DFT (r2SCAN) run on ScIr2C2 (scandium iridium carbide) (P-3m1, trigonal) finished: ΔE_f = -0.24 eV per atom
DFT (PBE) run on ZrZn2 intermetallic (P6/mmm, hexagonal) finished: ΔE_f = -0.30 eV per atom [lab value: ZrZn2 (Fd-3m): formation enthalpy -148 kJ/mol (298 K)]